r²SCAN+rVV10 gives the reaction Hf(NEtMe)4 → C12H31HfN4* + H* (by C-H scission; Hf(NEtMe)4 = tetrakis(ethylmethylamido)hafnium) at a full inhibitor layer of aniline (bound by aniline → C6H6N* + ½ H2; 2.7 per nm²), less one molecule per cell, on clean (110) surface of tungsten (supercell area of 1.48 nm²) (remark: an unconfirmed saddle) a reacting C-H distance at the transition state of 1.54 Å, a reacting H-W distance at the transition state of 1.82 Å and a reacting C-W distance at the transition state of 2.56 Å.